{"compound": "Ru (0001), bare", "system": "bis(ethylcyclopentadienyl)ruthenium adsorbed on a full inhibitor layer of aniline (bound by aniline → C6H6N* + ½ H2; 1.9 per nm²), less one molecule per cell,, 1.57 nm² periodic slab model", "method": "transition-state theory on rev-vdW-DF2//r2SCAN+rVV10", "remark": "not checked against measurements; with estimated vibrations", "kB T² d ln k_des/dT for molecular desorption at 250 °C [eV]": 1.88, "log10 of the rate constant for non-dissociative desorption in s⁻¹ at 150 °C": -3.9, "log10 of the rate constant for non-dissociative desorption in s⁻¹ at 250 °C": 0.4, "log10 of the rate constant for non-dissociative desorption in s⁻¹ at 350 °C": 3.3}
{"compound": "a-SiO₂ with an OH site density of 4.1 sites/nm²", "system": "tris(acetylacetonato)ruthenium adsorbed on a full inhibitor layer of acetic acid (bound by AcOH + OH* → C2H3O2* + H2O; 3.4 per nm²), less one molecule per cell,, 1.45 nm² periodic slab model", "method": "transition-state theory on rev-vdW-DF2//r2SCAN+rVV10", "remark": "not checked against measurements; crowded by its periodic images; one patch of a glass that a learned potential made; the slab has a lower form; with estimated vibrations", "kB T² d ln k_des/dT for molecular desorption at 250 °C [eV]": 0.91, "log10 of the rate constant for non-dissociative desorption in s⁻¹ at 150 °C": 8.4, "log10 of the rate constant for non-dissociative desorption in s⁻¹ at 250 °C": 10.5, "log10 of the rate constant for non-dissociative desorption in s⁻¹ at 350 °C": 11.9}
{"compound": "amorphous Si₃N₄ surface with 4.3 NH₂ nm⁻² and 4.3 NH nm⁻²", "system": "tricarbonyl(trimethylenemethane)ruthenium adsorbed on a full inhibitor layer of butyltrihydroxysilane (bound by Si(nBu)(OH)3 + NH2* → SiC4H11O3* + NH3; 3.4 per nm²), less one molecule per cell,, 1.16 nm² periodic slab model", "method": "transition-state theory on ωB97M-V//r2SCAN+rVV10", "remark": "not checked against measurements; one patch of a glass that a learned potential made; the reference layer relaxed to a lower form; the slab has a lower form; with estimated vibrations", "kB T² d ln k_des/dT for molecular desorption at 250 °C [eV]": 0.68, "log10 of the rate constant for non-dissociative desorption in s⁻¹ at 150 °C": 9.4, "log10 of the rate constant for non-dissociative desorption in s⁻¹ at 250 °C": 11.0, "log10 of the rate constant for non-dissociative desorption in s⁻¹ at 350 °C": 12.0}
{"compound": "a-Al₂O₃ with an OH site density of 7.2 sites/nm²", "system": "W(CO)6 adsorbed on a full inhibitor layer of (dimethylamino)trimethylsilane (bound by SiMe3(NMe2) + H* → SiC3H9* + C2H7N; 2.7 per nm²), 1.11 nm² periodic slab model", "method": "transition-state theory on optB88-vdW//r2SCAN+rVV10", "remark": "not checked against measurements; one patch of a glass that a learned potential made; the slab has a lower form; with estimated vibrations", "kB T² d ln k_des/dT for molecular desorption at 250 °C [eV]": 0.72, "log10 of the rate constant for non-dissociative desorption in s⁻¹ at 150 °C": 7.9, "log10 of the rate constant for non-dissociative desorption in s⁻¹ at 250 °C": 9.6, "log10 of the rate constant for non-dissociative desorption in s⁻¹ at 350 °C": 10.7}